DFT results

formula & symmetry & system & experiment & functional & bulk modulus [GPa] \\
\hline
β-Sn & I41/amd & - & bulk modulus 53 GPa & DFT (LDA) & 58 \\
Sc2GaAlO6 & R3 & on the lattice of Sc2InAlO6 & - & DFT (r2SCAN) & 126 \\
Y$_{2}$GaN$_{3}$ & No. 164 & 10 GPa & - & PET-OMat-S (machine-learned potential) & 201 \\
InGaAl2Sb4 & P3m1 & - & - & DFT-PBEsol & 49 \\